- zinc blende GaN with Mg on 4.17% of the cation sites and Sn on 4.17% of the cation sites, stress-free, one quasi-random Ga44Mg2Sn2N48 cell: DFT-PBEsol (remark: not checked against measurements) energy relative to the wurtzite phase 20.7 meV per formula unit
- GaP (F-43m) with Ge replacing 1.56% of the P atoms (3.9×10²⁰ cm⁻³), periodic neutral impurities, r2SCAN lattice of the undoped host, spin-orbit coupling neglected: TASK on r2SCAN geometries (remark: the same calculation in HSE06 missed its lab check) optical effective mass (undoped host with as many holes in rigid bands) 0.423 m_e, unscreened plasma energy (undoped host with as many holes in rigid bands) 1.12 eV
- Al(CH3)3Br adsorbed on Al-terminated D023-ZrAl3(110): RPBE//rev-vdW-DF2 (remark: the same calculation in rev-vdW-DF2 missed its lab check) formation energy (against Al(s), HBr(g), CH4(g) and H2(g)) 0.56 eV
- iridium (space group Fm-3m, No. 225), defect pair of ruthenium and off-center oxygen, each replacing one iridium atom,, separated by 2.96 Å, their lattice sites by 2.72 Å, 1 host atom adjacent to both, 3 Ir around O, 108-site supercell: DFT (r2SCAN) (remark: this method missed its lab check on indium's pairs in Cu and Ag; may include binding to the vacancy beside O) binding energy (positive if they attract) -0.111 eV
- protolytic ligand substitution of HfI4(g) with (CH3)2NNH2(g) that produces Hf(CH3N(CH3)NH)I3(g) and releases HI(g): PBE0-D3(BJ)//ωB97X-D3(BJ) (remark: the same calculation in ωB97M-V missed its lab check on transition metals' reaction enthalpies) reaction enthalpy at 298 K -1.4 kJ/mol
- boron nitride (space group F-43m, No. 216), C–Mg defect pair (CB–MgB), charge state -2: DFT (r2SCAN) (remark: such values missed their lab check) initial-state N 1s binding-energy shift from the perfect crystal (one atom 0.9 Å from the defect's centre) -1.87 eV, initial-state N 1s binding-energy shift from the perfect crystal (one atom 1.9 Å from the defect's centre) -0.22 eV, initial-state N 1s binding-energy shift from the perfect crystal (one atom 2.2 Å from the defect's centre) -2.59 eV, initial-state N 1s binding-energy shift from the perfect crystal (one atom 2.4 Å from the defect's centre, the lower in value of 2 sorts there) -3.37 eV, initial-state N 1s binding-energy shift from the perfect crystal (one atom 2.4 Å from the defect's centre, the higher in value of 2 sorts there) -1.01 eV, initial-state N 1s binding-energy shift from the perfect crystal (one atom 2.6 Å from the defect's centre) -2.88 eV
- β-Si3N4(0001) with 6.0 NH2/nm² and 6.0 NH/nm², loss peak (mostly the N-H stretch of hydrogen-bonded NH2 bonded to Hf and Si; the higher in wavenumber of 2 such) in the infrared difference spectrum (after less before, reacting groups only, field normal to the surface, 20 cm-1 line width) of the step N-HfCl2(NH2)* + NH3 → N-HfCl(NH2)2* + HCl (earlier: HfCl4 binds at N-H and loses Cl as HCl, then NH3 replaces the grafted group's Cl with NH2, releasing HCl), in-plane cell area of 1.5 nm²: r2SCAN+rVV10 (remark: not checked against measurements; the product may have lower forms) infrared intensity lost (per cell, as that of one line of the same height) 46 km/mol
- Be-doped BP (F-43m, 6.25% of B sites substituted, 2.7×10²¹ cm⁻³), periodic neutral impurities, r2SCAN lattice of the undoped host, spin-orbit coupling neglected: LAK on r2SCAN geometries (remark: not checked against measurements) Fermi level below the valence band edge (undoped host with as many holes in rigid bands) 0.556 eV, density of states at the Fermi level (undoped host with as many holes in rigid bands) 7.8e+21 per eV per cm³
- wurtzite gallium mononitride, Li–vacancy defect pair (LiGa–VN), charge 0, spin 1/2, about Cs symmetry, nucleus: Li with 3 N at 1.95 to 1.96 Å, part of the defect, 3.51 Å from the atom with the most spin: PBEsol on HSE06 geometries (remark: this charge is never the stable one) isotropic ⁷Li hyperfine coupling a -0.57 MHz, axial ⁷Li hyperfine coupling b (A∥ = a + 2b) 1.07 MHz, quadrupole coupling eQVzz/h of ⁷Li -0.41 MHz, net spin on the atom (in its Voronoi cell) 0.052 electrons
- regular aluminum–oxygen bond near the interface of amorphous Al2O3 on monolayer WSe2, 1.8 Å into the amorphous Al2O3 from interface 1, total charge 0, reaction: among the atoms of Al-O + H2, a step that breaks Al-O and H-H and forms Al-H, Al-O and O-H: r2SCAN+rVV10 (remark: one path at one site in one model; not checked against measurements) reaction energy (final less initial state) 0.48 eV
- clean Ru(0001) surface, band of the symmetric Ru-N stretch of N bonded to two C and two Ru (mixed with the motion of the slab's own bonds; one mode per cell) at the reacting site before the step NMe2* → NMe* + CH3* (earlier: NMe2 is adsorbed alone), in-plane cell area of 1.0 nm²: rev-vdW-DF2 (remark: not checked against measurements) infrared intensity (per cell, field normal to the surface) 1.4 km/mol
- amorphous 1:3:2 indium-gallium-zinc oxide, O atom (bonded to 2 Ga and 1 Zn; 3.42 Å from the defect) at an O vacancy with one H 2.2 Å away (charge -1; as H on metal; the missing O was bonded to 3 Ga; the metals nearest to the vacant site are Ga at 1.6 Å, Ga at 1.6 Å, Ga at 2.5 Å, Ga at 3.2 Å and Ga at 3.3 Å): HSE06 on r2SCAN geometries (remark: such values missed their lab check; a learned potential made the glass; metals trap two of the electrons, and in HSE06 such forms are almost never as stable as charge +1) quadrupole coupling C_Q of ¹⁷O 4.00 MHz
- C on O's site with added F near the interface of amorphous SiO2 on amorphous InGaZnO4, 1.7 Å into the amorphous InGaZnO4 from interface 1: hybrid DFT (HSE06) (remark: one site in one model; the passivant doesn't stay bonded at the defect) net spin moment (charge state +3) 0.00 μB
- amorphous 5:1:3 indium-gallium-zinc oxide, Zn atom (bonded to 4 O; 3.87 Å from the defect) at an O vacancy (charge +2; the missing O was bonded to 1 In, 1 Ga and 1 Zn; nearest metals Ga at 1.8 Å, Zn at 2.1 Å, In at 2.4 Å, Zn at 3.3 Å and In at 3.4 Å): HSE06 on r2SCAN geometries (remark: such values missed their lab check; a learned potential made the glass) quadrupole coupling C_Q of ⁶⁷Zn -19.0 MHz
- ZnInGaO4 (space group R3m), B on In's site, ordered model, charge +3, 1 unpaired electron, B relaxed off the site: DFT (r2SCAN) on-site force constant of B (softest direction) 21.8 eV/Å², on-site force constant of B (intermediate direction) 24.1 eV/Å², on-site force constant of B (stiffest direction) 27.9 eV/Å²
- gaseous GaCl(OMe), name: chloro(methoxo)gallium: G0W0@ωB97X-D3(BJ)//ωB97X-D3(BJ) (remark: not checked against measurements) binding energy of occupied level 7 (counted from the highest, with levels of like energy grouped) 13.3 eV, binding energy of occupied level 8 (counted from the highest, with levels of like energy grouped) 13.9 eV, binding energy of occupied level 9 (counted from the highest, with levels of like energy grouped) 15.4 eV, binding energy of occupied level 10 (counted from the highest, with levels of like energy grouped) 15.7 eV, binding energy of occupied level 11 (counted from the highest, with levels of like energy grouped) 16.5 eV, binding energy of occupied level 12 (counted from the highest, with levels of like energy grouped) 22.3 eV
- hafnium zirconate (space group Pc, No. 7), Sr–Ta defect pair (SrHf–TaHf), polar orthorhombic phase, Hf and Zr in alternate (001) planes, charge -2, spin 1/2, about C1 symmetry, nucleus: O with 1 Ta at 2.02 Å, 2 Zr at 2.09 to 2.19 Å and 1 Sr at 2.48 Å, 2.02 Å from the atom with the most spin: hybrid DFT (HSE06) isotropic ¹⁷O hyperfine coupling a 3.22 MHz, axial ¹⁷O hyperfine coupling b (A∥ = a + 2b) -2.42 MHz, quadrupole coupling eQVzz/h of ¹⁷O 1.23 MHz, field-gradient asymmetry η 0.84, net spin on the atom (in its Voronoi cell) 0.023 electrons, net p spin on the atom (in its PAW sphere) -0.002 electrons
- fluorinated hexagonal (wurtzite) ZnO(10-10) with a surface F density of 11.9 nm⁻², surface Zn atom (bonded to 2 F and O, and to 2 F of the adsorbate; 2.6 Å below the adsorbate-free surface's top heavy atom) beside reacted MoF6 (split into F5MoO (with O from the slab, on Zn) and F (on Zn)), adsorbate coverage of 0.75 per nm²: HSE06 ΔSCF on r2SCAN+rVV10 geometries (remark: its lab check passed, but had no case like this; the surface is metastable, as it has a lower form; its calibration, in a metal, may not carry over; other products may be lower) core-level Zn 2p3/2 binding energy (from the vacuum level of the adsorbate-free surface, calibrated to one measured line) 1029.20 eV
- HfO2 (polar orthorhombic Pca2₁) doped with Y on 6.25% of the cation sublattice and charge-balanced by vacancies on 1.56% of O sites, (001) layer under equibiaxial strain of -3%, one Hf30Y2O63 special quasi-random cell, domain-wall-free switching with interchange of spacer and polar sublayers: r2SCAN+rVV10 (remark: this method missed its lab check; real films switch at far lower fields) intrinsic coercive field from the path's steepest slope (forward) 15.2 MV/cm, intrinsic coercive field from the path's steepest slope (backward) 11.8 MV/cm
- Al3N4Y (space group Cm, No. 8), Pb-on-Al substitution (PbAl), atomically ordered alloy, substitution at the 2a Wyckoff site, 4 neighbouring N atoms, average site–N distance 1.96 Å: hybrid DFT (HSE06) distance from the Pb atom to its nearest neighbour, N (charge -3) 2.42 Å, displacement of the Pb atom from the lattice site (charge -3) 0.48 Å
- otherwise H-terminated Si(110), band of the bend of SiH bonded to Ge and two Si (2 modes per cell) beside the reacting site before the step SiHCl3(g) → SiHCl2* + Cl* (at two bonded surface atoms (bare Ge and bare Ge)), in-plane cell area of 1.3 nm²: DFT-PBEsol (remark: not checked against measurements) infrared intensity (per cell, field normal to the surface) 0.5 km/mol
- gaseous Ru(HCOO)Cl3: ωB97X-V dipole moment 2.89 D
- HfSSe (Se/Hf/S, bottom to top) atop monolayer HfS2, AbC CaB stacking, registry given bottom first, anions in caps, strained to a shared lattice constant a: optB86b-vdW (remark: not checked against measurements) electrostatic potential step (vacuum above minus below) 25.8 mV
- an adatom of Ga on free-standing monolayer 2H-WSe2: rev-vdW-DF2 (remark: such values missed their lab check) transition level above valence band (+1/0) 1.07 eV, transition level below conduction band (+1/0) 0.53 eV, transition level relative to the vacuum level (+1/0) -4.24 eV, transition level above valence band (0/-1) 1.82 eV, transition level below conduction band (0/-1) -0.22 eV, transition level relative to the vacuum level (0/-1) -3.50 eV
- β-gallium sesquioxide, F–Li defect pair (FO–LiGa), charge +2, spin 3/2, on the Ga site with 4 O at a mean 1.84 Å and the O site with 4 Ga at a mean 2.01 Å, about Cs symmetry, nucleus: O with 1 Li at 1.89 Å and 2 Ga at 1.89 to 2.02 Å, 2.99 Å from the atom with the most spin, mean of 2 alike: DD-PBE0 on HSE06 geometries (remark: the ground state is unsure) isotropic ¹⁷O hyperfine coupling a -20.6 MHz, axial ¹⁷O hyperfine coupling b (A∥ = a + 2b) -42.3 MHz, quadrupole coupling eQVzz/h of ¹⁷O -12.6 MHz, net spin on the atom (in its Voronoi cell) 0.831 electrons
- shorted FeCAP made of (001)-oriented Pca21 Hf0.5Zr0.5O2 and Mo(110) electrodes, 8 cation planes thick, ordered alloy, bcc Mo strained to fit the film, abrupt single-domain model, polarization counted from cubic fluorite, with Hf in place of all the outermost cations at its top interface, polarized toward the top interface: LDA on r2SCAN+rVV10 geometries (remark: not checked against measurements) shift of the top interface's electron barrier from the stoichiometric interface's 0.04 eV
- borosilicate glass with four B to 15 Si (modelled as Si30B8O72), one triplet O2 molecule: transition-state theory on PBE0-D3(BJ) on r2SCAN+rVV10 geometries (remark: not checked against measurements; the glass is a bond-switching model; the search can miss sites where the gas takes an electron or reacts; uncertain by an order of magnitude or more; a real film may be far more permeable) log10 of the permeability in mol/(m s Pa) (dilute gas, 25 °C, median over 5 cells) -28.1, log10 of the permeability in mol/(m s Pa) (dilute gas, 200 °C, median over 5 cells) -23.3, log10 of the permeability in mol/(m s Pa) (dilute gas, 400 °C, median over 5 cells) -20.8, log10 of the permeability in mol/(m s Pa) (dilute gas, 900 °C, median over 5 cells) -18.1
- transition state of the gas-phase silylation Pt(CH3)2(cod) + SiH2Cl2 → Pt(SiHCl2)(CH3)(cod) + CH4, singlet path, step 1 of 2; cod: 1,5-cyclooctadiene: ωB97X-D3(BJ) magnitude of the imaginary frequency 94 cm-1, Pt-H distance (additional bond between the two reactants) 1.82 Å, Pt-H Mayer bond order (additional bond between the two reactants) 0.21, total Hirshfeld charge on the first reactant's atoms 0.13 e
- Al(N(CH3)2)2(EtCp) adsorbed on Al/Ru-terminated RuAl(110): detailed balance with unit sticking on r2SCAN+rVV10//rev-vdW-DF2 (remark: the same calculation in rev-vdW-DF2 missed its lab check on binding energies; an adsorbate's ring lies on the surface, and has nearly left its metal; the slab's lower magnetic state isn't used) log10 of the desorption rate constant in s⁻¹ (200 °C) -25.8, log10 of the desorption rate constant in s⁻¹ (300 °C) -17.3, log10 of the desorption rate constant in s⁻¹ (400 °C) -11.4
- interstitial O near the interface of Al2O3 on Al0.25Ga0.75N(0001), 0.9 Å into the amorphous Al2O3 from interface 1, the Ga face, (0001), of Al0.25Ga0.75N against Al2O3, bonded to 3 Al at charge +1, bonded to 3 Al at charge -2: hybrid DFT (HSE06) (remark: one site in one model; the glass itself may hold the carrier; the defect moves or rebonds away from this site; its depth differs with its charge; this method missed its lab check; includes rebonding) vertical level above valence band of Al0.25Ga0.75N (charge +1 to 0) 2.39 eV, relaxation energy after the vertical transition (charge +1 to 0) 1.66 eV, mass-weighted displacement ΔQ between the charge states (+1/0) 8.9 amu^½ Å
- SiHI2 on PF3-precovered (2.9 nm⁻²) Ni-terminated δ-Ni2Si(100), b<a<c, in-plane cell area 1.05 nm²: rev-vdW-DF2 (remark: the layer rearranges into a higher form than its reference, and a lower one may exist) shortest bond from adsorbate I to surface Ni 2.55 Å, shortest bond from adsorbate Si to surface Ni 2.23 Å, longest I-Si bond length within the adsorbate 2.71 Å, Si-H bond length within the adsorbate 1.50 Å
- reaction Si2H6* → SiH3SiH2* + H* on Ru/Si-terminated CsCl-type RuSi(110) with 2.1 trimethylenemethane (tmm) per nm² preadsorbed, 0.97 nm² cell, tmm: trimethylenemethane: optB88-vdW//rev-vdW-DF2 (remark: the same calculation in rev-vdW-DF2 missed its lab check on clean surfaces' barriers) energy of the transition state relative to the gas-phase reactant -1.92 eV, energy of the transition state less that on the clean surface, both relative to the gas 0.09 eV